DFT results

gas-phase reaction MoOF4 + SiF(OH)(OSiH3)2 → Mo(OSiF(OSiH3)2)(OH)F4, second reactant: a molecular model of a silanol beside a fluoride; surface modeled: silica by PBE0-D3(BJ)//ωB97X-D3(BJ) (remark: not checked against measurements) => ΔH‡ (298 K, singlet path, vs. separated reactants) 79.5 kJ/mol
cubic TeZn (#216), Fe solute atom at an Zn lattice site, coherent TB on (111),, rotational twin, defect charge q = +1 by HSE06 on r²SCAN geometries (remark: not checked against measurements) => dopant segregation energy at the site closest to the fault plane, taken from the side of the polar fault with the lower dopant energy, negative values meaning segregation is favored -0.005 eV
elementary step Ta(C₂H₅)I₄* + * → TaI₄* + C₂H₅* on Al-terminated Al₃Ta(110) by RPBE//rev-vdW-DF2 => forward barrier Ea,fwd, referenced to the adsorbed reactant 0.23 eV
cubic Y2O3 (Ia-3), Mg on Y's site, on the 24d site with 6 O neighbours at a mean 2.28 Å by DD-RSH-CAM (remark: this method missed its lab check) => maximum stable charge state 3 e, lower limit of the stable charge states -1 e
polar orthorhombic (Pca21) Hf0.5Zr0.5O2 with Ca on 3.12% of the cation sites and compensating vacancies on 1.56% of the O sites, clamped to the polar phase's (001) plane at +3% biaxial strain, in its own lowest orientation, one quasi-random Zr16Hf15CaO63 cell by PBEsol (remark: not checked against measurements) => smallest of the three pseudocubic lattice parameters 4.949 Å, pseudocubic lattice parameter bpc, with apc ≤ bpc ≤ cpc 5.190 Å, longest pseudocubic lattice constant 5.402 Å
amorphous SiO₂ with 4.1 OH per 100 Å² of surface, reaction O-[C6H15Si]* + MoCl5 → O-MoCl4* + [C6H15Si]Cl at a full inhibitor layer of (tert-butyl)(dimethylamino)dimethylsilane (bound by SiMe2(tBu)(NMe2) + H* → SiC6H15* + C2H7N; 2.1 per nm²), less one molecule per cell,, A = 1.45 nm², P = 10 Pa by transition-state theory on optB88-vdW//r²SCAN+rVV10 (remark: not checked against measurements; one patch of a glass that a learned potential made; the slab has a lower form; with estimated vibrations) => log10 of the site-normalized net reaction rate in s⁻¹ at 250 °C, with competing channels neglected -8.6, log10 of the site-normalized net reaction rate in s⁻¹ at 400 °C, with competing channels neglected -6.8, log10 of the site-normalized net reaction rate in s⁻¹ at 550 °C, with competing channels neglected -5.7
m-HfO₂, Sn_{Hf}, charge +1, spin 1/2, about C1 symmetry, nucleus: Sn with 7 O at 2.03 to 2.33 Å, part of the defect, 2.16 Å from the atom with the most spin by HSE06 (remark: the isotropic part lacks core polarization) => isotropic ¹¹⁹Sn hyperfine coupling constant A_iso 124 MHz, anisotropic ¹¹⁹Sn hyperfine coupling constant b (A∥ = a + 2b) 5.01 MHz
AlSb (F-43m), Be on Al's site by HSE06 (remark: not checked against measurements) => maximum stable charge state 0.00 e, lower limit of the stable charge states -1 e
cubic Au (#225), zinc replacing gold at the intrinsic stacking fault on the (111) plane by r²SCAN (VASP) (remark: not checked against measurements) => ΔE_seg (site adjacent to the fault plane, nearest position, negative = segregation favored) -0.014 eV
magnesium-doped Hf₀.₅Zr₀.₅O₂, antipolar orthorhombic phase (Pbca), 3.12% of cation sites doped, 1.56% of oxygen sites vacant as compensation, fully relaxed Zr₁₆Hf₁₅MgO₆₃ supercell, one special quasi-random structure by r²SCAN+rVV10 (remark: not checked against measurements) => ΔE vs. Pca2_1 -13.4 meV per formula unit
TiSi (Pnma), off-center F on Si's site by PBEsol + defect scattering theory (remark: not checked against measurements; only the initial slope, as a whole at.% may add far less) => Tr(Δρ0)/(3c) (c → 0) 85.9 μΩ cm per at.%
rutile O₂Ti, nearest-neighbor V_{O}–V_{Ti} pair, charge -2, atom: O with 2 Ti at 1.82 Å, 2.0 Å from the defect by r²SCAN ΔSCF (remark: such values missed their lab check) => O 1s core-level binding energy shift from the defect-free crystal -0.26 eV, O 1s initial-state CLS vs. defect-free bulk -0.14 eV, screening contribution to the O 1s binding-energy shift with respect to the pristine crystal -0.12 eV
Si-alloyed polar Pca2₁ Hf₀.₅Zr₀.₅O₂ with Si on 6.25% of cation sites, (111) thin film, in-plane biaxial strain 0%, one Hf₁₅Zr₁₅Si₂O₆₄ quasirandom supercell, homogeneous ferroelectric switching along the Pbcm path in which O²⁻ penetrates the cation planes by r²SCAN+rVV10 (remark: not checked against measurements) => ferroelectric switching energy barrier 186.0 meV per formula unit, reaction energy of polarization switching, E_final − E_initial, without dopant rearrangement 0.6 meV per formula unit, spontaneous polarization Ps (half the switched charge along c) 81.0 μC/cm², OOP spontaneous polarization 47.3 μC/cm²
wurtzite GaN co-doped with Zn (6.25% of cation sites) and W (2.08% of cation sites), zero external stress, random alloy modelled by one Ga₄₄Zn₃WN₄₈ SQS, no domain walls by HSE06 (remark: not checked against measurements) => piezoelectric modulus e33 0.71 C/m2, piezoelectric modulus e31 -0.42 C/m2, piezoelectric modulus e15 -0.27 C/m2, effective e31 of a clamped film -0.60 C/m2
hydroxylated monoclinic ZrO2(-111), with 4.5 bridging OH per nm², reaction MoCl5 → MoCl4* + Cl* at a full inhibitor layer of acetylacetone (enol) (bound by Hacac + OH* → C5H7O2* + H2O; 3.0 per nm²), less one molecule per cell,, 1.33 nm² cell, gas at 10 Pa by transition-state theory on optB88-vdW//r²SCAN+rVV10 (remark: not checked against measurements; an unconfirmed saddle; the product can fall back, so it assumes a further step that takes 1 s; the reference layer relaxed to a lower form; with estimated vibrations) => log10 of the site-normalized net reaction rate in s⁻¹ at 250 °C, with competing channels neglected 3.0, log10 of the site-normalized net reaction rate in s⁻¹ at 400 °C, with competing channels neglected -0.8, log10 of the site-normalized net reaction rate in s⁻¹ at 550 °C, with competing channels neglected -3.2
tetragonal AsCu₂ (#129), (110) single crystal, in-plane transport perpendicular to [11̄0], fully diffuse surface scattering (p = 0) by r²SCAN + a Boltzmann size-effect model (remark: not checked against measurements; its bulk resistivity comes from a calculation that missed its lab check) => resistivity at 295 K for a film thickness of 5 nm 31.8 μΩ cm, resistivity at 295 K for a film thickness of 10 nm 24.7 μΩ cm, resistivity at 295 K for a film thickness of 20 nm 20.9 μΩ cm
dissociative electron capture by gaseous CH₂FCH₂F to form atomic fluorine and CH₂FCH₂⁻ (a loose cluster of fragments), parent molecule: 1,2-difluoroethane by PBE0-D3(BJ)//ωB97X-D3(BJ) (remark: not checked against measurements) => 0 K thermochemical threshold energy 3.07 eV
the gas-phase reaction LaCp2H → LaCp2 + H by ωB97M-V//PBE0-D3(BJ) (remark: not checked against measurements) => bond dissociation enthalpy at 298 K 297.8 kJ/mol, Gibbs free energy of reaction at 298 K and 1 bar 269 kJ/mol, Gibbs free energy of reaction at 500 K and 1 bar 250 kJ/mol, Gibbs free energy of reaction at 700 K and 1 bar 230 kJ/mol
amorphous Al2O3 with 7.2 OH per nm², C atom (in C2H5; bonded to 3 H and C) of reacted ZnEt2 (split into C2H5Zn (on O) and C2H5 (on Al)), coverage 0.45 per nm² by HSE06 ΔSCF on r²SCAN+rVV10 geometries (remark: not checked against measurements; one small patch, and a learned potential made the glass; the surface is metastable, as it has a lower form; other products may be lower) => core-level C 1s binding-energy shift (relative to C bonded to 3 H and C in gaseous ZnEt2) -0.89 eV
bare Rh(111) slab, surface Rh atom (bonded to 9 Rh, and to Mo of the adsorbate; 0.1 Å above the adsorbate-free surface's top heavy atom; one of 3 alike) beside the adsorbed product of the step MoO2Cl* → MoO2* + Cl* (earlier: MoO2Cl2 dissociates at its bond to Cl), adsorbed at an areal density of 1.01/nm² by PBEsol ΔSCF on r²SCAN+rVV10 geometries (remark: its lab check passed, but had no case like this; the product may have lower forms) => binding energy Eb of the rhodium 3d5/2 level with respect to the Fermi energy after calibration to one experimental line 307.05 eV, Rh 3d5/2 binding energy shift relative to the substrate peak -0.17 eV
β-N₄Si₃, Rhᵢ, net magnetization 1 μB (q = +2), 2 μB (q = +1) by DD-r²SCAN (remark: a lower electronic state was found; such values missed their lab check) => spectral width of the emission at T = 0 K (e⁻ capture, initial q = +2) 0.63 eV
Ir(cyclo-CCH₂CH₂CHCHCH₂CH₂CH)* → Ir* + cyclo-CCH₂CH₂CHCHCH₂CH₂CH* on Ir(211) by rev-vdW-DF2 (remark: this method missed its lab check; a much lower path may exist) => forward barrier Ea,fwd, referenced to the adsorbed reactant 1.82 eV
AlMe2Cl adsorbed on fluorinated bixbyite In2O3(111), with 3.4 bridging F per nm², adsorbed without dissociation, 0.56/nm² by RPBE-D3//r²SCAN+rVV10 (remark: not checked against measurements; counts from the monomer, though the vapour can be largely dimers; at best metastable, as a reacted form is lower in r2SCAN+rVV10) => ΔE_ads (negative means binding) -1.82 eV
Th2S3-type O₃Ti₂ (#62) by optB88-vdW//rev-vdW-DF2 (remark: not checked against measurements) => harmonic ΔG of formation from Ti(s) + O₂(g) at 200 °C and 1 bar O₂ -2.862 eV/atom, harmonic ΔG of formation from Ti(s) + O₂(g) at 300 °C and 1 bar O₂ -2.801 eV/atom, harmonic ΔG of formation from Ti(s) + O₂(g) at 400 °C and 1 bar O₂ -2.740 eV/atom